{"formula": "F on O's site in amorphous In-Ga oxide (In:Ga = 1:5)", "case": "at an O site originally bonded to Ga at 1.83 Å, Ga at 1.95 Å, Ga at 1.95 Å", "xc": "DD-PBE0", "remark": "a learned potential made the glass; not checked against measurements; one site in one model", "reaction energy of filling the O vacancy (negative if favourable) (from ½F2, charge 0 when empty and +1 when filled, Fermi level at the conduction band minimum) [eV]": -4.44, "reaction energy of filling the O vacancy (negative if favourable) (from ½F2, charge +2 when empty and +1 when filled, Fermi level at the conduction band minimum) [eV]": -5.36}
{"formula": "loss of one I atom from adsorbed AlF2I to the Al/Ni-terminated NiAl(110) surface, leaving AlF2* and I*", "xc": "r²SCAN+rVV10//rev-vdW-DF2", "remark": "the same calculation in rev-vdW-DF2 missed its lab check; a bond is so stretched that an adsorbate may be little more than its pieces", "activation barrier from the adsorbed reactant [eV]": 0.23}
{"formula": "amorphous mixed oxide of indium, gallium and zinc in the atomic proportions 3:1:1", "case": "O atom (of a hydroxyl; neighbours Zn at 2.12 Å (which has 4 O), In at 2.20 Å (5 O), In at 2.27 Å (4 O); H at 0.985 Å; 0.99 Å from the defect) at interstitial H (charge -1; as a hydroxyl; nearest metals In at 2.5 Å, Zn at 2.7 Å, In at 2.7 Å, In at 2.8 Å and Zn at 3.1 Å)", "xc": "HSE06 on r²SCAN geometries", "remark": "such values missed their lab check; a learned potential made the glass; it may ionize in a larger cell; metals trap two of the electrons, and in HSE06 such forms are almost never as stable as charge +1", "quadrupole coupling C_Q of ¹⁷O [MHz]": -5.48, "field-gradient asymmetry η": 0.31}
{"formula": "HCl on the hydroxylated (001) facet of monoclinic-phase HfO2 bearing 7.6 bridging OH nm⁻²", "case": "intact molecule, surface coverage 0.95 nm^-2", "xc": "ωB97M-V//r²SCAN+rVV10", "remark": "not checked against measurements; at best metastable, as a reacted form is lower in r2SCAN+rVV10", "adsorption energy (negative if bound) [eV]": -0.31}
{"formula": "Na + La system (two neutral atoms in free space)", "case": "energy: CM frame, scattering: classical, potential: repulsive part, state: lowest found", "xc": "scalar-relativistic LDA", "remark": "not checked against measurements", "momentum-transfer cross section (at 100 eV) [Å²]": 3.84, "momentum-transfer cross section (at 300 eV) [Å²]": 2.19, "momentum-transfer cross section (at 1000 eV) [Å²]": 1.11, "momentum-transfer cross section (at 3000 eV) [Å²]": 0.525}
{"formula": "gaseous GaMe2(O2CH)⁻", "case": "doublet, rearranged, anion of: (formato)dimethylgallium", "xc": "ωB97X-D3(BJ)", "zero-point energy [eV]": 2.542}
{"formula": "AlN(0001) slab with a mixed top termination of 75% Al–NH2 and 25% Al–NH3", "case": "surface N atom (bonded to 3 H and Al; donating an H bond to Br, donating 2 H bonds to N; 0.1 Å below the adsorbate-free surface's top heavy atom) beside reacted HBr (split into Br (with no bond to the surface) and H (on N)), surface coverage 1.00 nm⁻²", "xc": "HSE06 ΔSCF on r²SCAN+rVV10 geometries", "remark": "its lab check passed, but had no case like this; the slab has an unscreened polarization field; the slab's own field lowers the top's lines by roughly 0.55 eV against the substrate's; other products may be lower", "core-level N 1s binding energy (from the vacuum level of the adsorbate-free surface, calibrated to one measured line) [eV]": 403.02, "core-level N 1s binding-energy shift (relative to the substrate's own line) [eV]": 2.26}
{"formula": "CH3CH(CH3)NCH(O)CHNCH(CH3)CH3 on Ni(111)", "xc": "optB88-vdW//rev-vdW-DF2", "remark": "the same calculation in rev-vdW-DF2 missed its lab check", "formation energy (against CH4(g), NH3(g), H2O(g) and H2(g)) [eV]": 6.37}
{"formula": "Mo3Al", "sg": "Pm-3n", "case": "off-center O on Al's site", "xc": "RPBE + defect scattering theory", "remark": "not checked against measurements", "residual resistivity in the dilute limit [μΩ cm per at.%]": 30.9}
{"formula": "isolated slab with 8 metal-atom layers built from bulk P42/nmc Hf0.5Zr0.5O2 in the (100) orientation", "case": "Miller indices referred to a 3.6 × 3.6 × 5.2 Å cell, alternating Hf and Zr planes, clean surface", "xc": "r²SCAN+rVV10", "remark": "this method missed its lab check; the film left that phase as it relaxed, and what it became depends on the search", "change from the bulk in the spacing between cation layers 1 and 2 (counted from the surface, mean of both faces) [%]": -34.9, "change from the bulk in the spacing between cation layers 2 and 3 (counted from the surface, mean of both faces) [%]": 38.0, "change from the bulk in the spacing between cation layers 3 and 4 (counted from the surface, mean of both faces) [%]": -26.4, "change from the bulk in the spacing between cation layers 4 and 5 (counted from the surface, mean of both faces) [%]": 32.0}
{"formula": "dissociation of adsorbed CHOH into adsorbed HCO and H on Mo(321)", "xc": "harmonic transition-state theory on optB88-vdW//rev-vdW-DF2", "remark": "the same calculation in rev-vdW-DF2 missed its lab check on barriers", "log10 of the forward rate constant in s⁻¹ (200 °C)": 9.8, "log10 of the forward rate constant in s⁻¹ (300 °C)": 10.4, "log10 of the forward rate constant in s⁻¹ (400 °C)": 10.9, "log10 of the backward rate constant in s⁻¹ (300 °C, per site at unit coverages)": -4.0}
{"formula": "bare CoSi2(111), ending in a Si-Co-Si trilayer", "case": "surface Co atom (bonded to H and 7 Si; 0.5 Å below the adsorbate-free surface's top heavy atom; one of 2 alike) beside reacted trisilylamine (split into H7NSi3 (on Co and Si), H (on Co) and H (on Co and Si)), coverage 0.91 per nm²", "xc": "PBEsol ΔSCF on r²SCAN+rVV10 geometries", "remark": "its lab check passed, but had no case like this; its calibration, in a metal, may not carry over; other products may be lower", "core-level Co 2p3/2 binding energy (from the Fermi level, calibrated to one measured line) [eV]": 778.58}
{"formula": "formation of GeH3(OH) and Ge(OH)3(OGeH3) from H2O and Ge(OH)2(OGeH3)2 in aqueous solution", "case": "1 mol dm⁻³ in pure water, undissociated forms, no explicit solvent", "xc": "ωB97M-V/SMD//B3LYP-D4", "remark": "checked against only a few measurements", "Gibbs energy of reaction at 25 °C [kJ/mol]": -4.8, "electronic energy of reaction [kJ/mol]": 15.0}
{"formula": "Si", "sg": "Fd-3m", "case": "ordered alloy with Ge on 1 of 8 Si sites, neutral Si7Ge cell of symmetry P-43m, in tension along [111], other stresses relaxed", "xc": "DFT-r2SCAN", "true tensile stress (at 1% tensile strain) [GPa]": 1.86, "true tensile stress (at 2.5% tensile strain) [GPa]": 4.58, "true tensile stress (at 5% tensile strain) [GPa]": 8.82, "true tensile stress (at 7.5% tensile strain) [GPa]": 12.6, "true tensile stress (at 10% tensile strain) [GPa]": 15.7, "true tensile stress (at 12.5% tensile strain) [GPa]": 18.2}
{"formula": "gas-phase dissociation GeEt3Cl → GeEt2Cl + C2H5", "xc": "ωB97M-V//ωB97X-D3(BJ)", "remark": "not checked against measurements", "bond dissociation energy at 0 K [eV]": 3.24}
{"formula": "divanadium nitride", "sg": "P-31m", "case": "W substitutional on vanadium", "xc": "RPBE on r²SCAN geometries", "remark": "not checked against measurements", "solution energy (against bulk W and bulk V) [eV]": 1.26}
{"formula": "reaction Al(CH3CH(CH2)CH3)(CH2CHCH2)* → Al(CH3CH(CH2)CH3)* + CH2CHCH2* on Al/Ir-terminated IrAl(110)", "xc": "harmonic transition-state theory on RPBE//rev-vdW-DF2", "log10 of the forward rate constant in s⁻¹ (200 °C)": 9.9, "log10 of the forward rate constant in s⁻¹ (300 °C)": 10.4, "log10 of the forward rate constant in s⁻¹ (400 °C)": 10.7, "log10 of the backward rate constant in s⁻¹ (300 °C, per site at unit coverages)": 3.9}
{"formula": "a-InGaZnO4 (cooling rate 3 K/ps)", "case": "H atom (neighbours Zn at 1.74 Å (which has 4 O), In at 2.45 Å (5 O); nearest O at 2.28 and 2.50 Å) with the most spin in its sphere at interstitial H (charge 0; as H on metal; nearest metals Zn at 1.7 Å, In at 2.4 Å, Ga at 2.5 Å, Ga at 2.6 Å and In at 3.0 Å)", "xc": "LAK on r²SCAN geometries", "remark": "a learned potential made the glass; this form is never the stable one in HSE06", "isotropic ¹H hyperfine coupling [MHz]": 956, "principal ¹H hyperfine value (smallest in size) [MHz]": 955, "principal ¹H hyperfine value (middle in size) [MHz]": 956, "principal ¹H hyperfine value (largest in size) [MHz]": 959}
{"formula": "monoclinic ZrO2", "sg": "P21/c", "case": "interstitial H, charge +1, no free-carrier scattering, 1e20 defects/cm³, averaged over directions", "xc": "PBEsol (partly with r²SCAN force constants) + T-matrix and Boltzmann transport", "remark": "the same calculation in r2SCAN missed its lab check on dopants that give free carriers; the defect's scattering is probably a little low; the host's anharmonic force constants fit less well than usual", "lattice thermal conductivity at 300 K (free paths limited by boundaries to 20 nm) [W/(m K)]": 4.97, "lattice thermal conductivity at 300 K (free paths limited by boundaries to 100 nm) [W/(m K)]": 7.31, "lattice thermal conductivity at 300 K (free paths limited by boundaries to 1000 nm) [W/(m K)]": 9.55}
{"formula": "gaseous ZrCl2(OMe)2⁻", "case": "doublet, anion of: dichlorodimethoxozirconium", "xc": "ωB97X-D3(BJ)", "zero-point energy [eV]": 2.290}
{"formula": "antipolar orthorhombic (Pbca) Hf0.5Zr0.5O2 with Ca on 3.12% of the cation sites and compensating vacancies on 1.56% of the O sites", "case": "clamped to the polar phase's (001) plane at 0% biaxial strain, in its own lowest orientation, one quasi-random Zr16Hf15CaO63 cell", "xc": "DFT-PBEsol", "remark": "not checked against measurements", "shortest edge of the pseudocubic cell [Å]": 5.039, "middle edge of the pseudocubic cell [Å]": 5.069, "longest edge of the pseudocubic cell [Å]": 5.245}
{"formula": "gaseous Hf(NH2)2⁻", "case": "anion of: diamidohafnium", "xc": "ωB97M-V//ωB97X-D3(BJ)", "remark": "more diffuse functions might bind the anion more", "ground-state spin multiplicity": 2}
{"formula": "ZrIr", "sg": "Cmcm", "xc": "RPBE", "remark": "not checked against measurements", "ballistic conductance per area (across the (001) plane) [×10¹⁵ S/m²]": 0.357, "ballistic conductance per area (across the (100) plane) [×10¹⁵ S/m²]": 0.602, "ballistic conductance per area (across the (010) plane) [×10¹⁵ S/m²]": 0.221, "ballistic conductance per area (across the (110) plane) [×10¹⁵ S/m²]": 0.595, "ballistic conductance per area (across the (101) plane) [×10¹⁵ S/m²]": 0.546, "ballistic conductance per area (across the (011) plane) [×10¹⁵ S/m²]": 0.352}
{"formula": "Si–Si hydrolysis of SiH(SiH3)2-SiH3 (silicon cluster model, aqueous, HF-assisted)", "case": "reactants plus 3 explicit H2O, etchant conc. 1 M, direct non-adduct route", "xc": "ωB97M-V/SMD//B3LYP-D4", "remark": "this method missed its lab check", "Gibbs energy of the reactant complex relative to the separated reactants (25 °C) [kJ/mol]": 29.5, "Gibbs energy of the transition state relative to the separated reactants (Si-O forms, Si-Si breaks and 5 H transfers, 25 °C) [kJ/mol]": 153.6, "Gibbs energy of the product complex relative to the separated reactants (25 °C) [kJ/mol]": -24.4}